Simulation summary

crystal; symmetry; theory; density of states within about 0.4 eV of the Fermi energy [states/eV per atom]
HfSeTe; P2/m; MS1; 0.155